Computed values

* ordered NbAs0.5P0.5 (space group Imm2, orthorhombic): r2SCAN meta-GGA theoretical density 7.222 g/cm3, avg. NN distance r_NN 2.563 angstrom, a-axis length 3.378 angstrom, unit cell dimension b 3.418 angstrom, lattice parameter c 11.62 angstrom, average distance from the Nb site to its 6 nearest neighbors 2.586 angstrom
* NiGaAs (space group F-43m): r2SCAN meta-GGA theoretical density 7.364 g/cm3, avg. NN distance r_NN 2.460 angstrom, a-axis length 5.682 angstrom, average distance from the Ga site to its 4 nearest neighbors 2.460 angstrom
* Ag1 Cd1 Li1 S4 Si1 (space group I-4, tetragonal): r2SCAN meta-GGA theoretical density 3.731 g/cm3, avg. NN distance r_NN 2.275 angstrom, a-axis length 5.513 angstrom, lattice parameter c 11.23 angstrom, average distance from the Li site to its 4 nearest neighbors 2.410 angstrom
* F8 Y2 Zn1 (space group C2/m, monoclinic): HSE06 hybrid DFT theoretical density 4.461 g/cm3, avg. NN distance r_NN 2.075 angstrom, a-axis length 9.435 angstrom, unit cell dimension b 7.053 angstrom, lattice parameter c 4.644 angstrom, interaxial angle β in the conventional cell 107.8 deg
* Ni1 Pt1 Ta3 (space group Fmm2, orthorhombic): r2SCAN meta-GGA theoretical density 16.53 g/cm3, avg. NN distance r_NN 2.695 angstrom, mean Ni–neighbor distance (9 nearest neighbors) 2.701 angstrom, mean Pt–neighbor distance (9 nearest neighbors) 2.720 angstrom
* As1 Cd2 Ge2 P3 (space group C2, monoclinic): r2SCAN meta-GGA theoretical density 4.829 g/cm3, avg. NN distance r_NN 2.405 angstrom, a-axis length 12.36 angstrom, unit cell dimension b 5.794 angstrom, lattice parameter c 5.835 angstrom, interaxial angle β in the conventional cell 117.7 deg
* Hg2 Mg1 O3 (space group Pmm2, orthorhombic): r2SCAN meta-GGA theoretical density 8.564 g/cm3, avg. NN distance r_NN 2.059 angstrom, a-axis length 3.430 angstrom, unit cell dimension b 10.80 angstrom, lattice parameter c 4.958 angstrom, average distance from the Hg site to its 4 nearest neighbors 2.268 angstrom
* Hf1 Nb1 S4 (space group P-6m2, hexagonal): r2SCAN+D3(BJ) theoretical density 5.302 g/cm3, avg. NN distance r_NN 2.514 angstrom, a-axis length 3.429 angstrom, lattice parameter c 12.30 angstrom, average distance from the Nb site to its 6 nearest neighbors 2.498 angstrom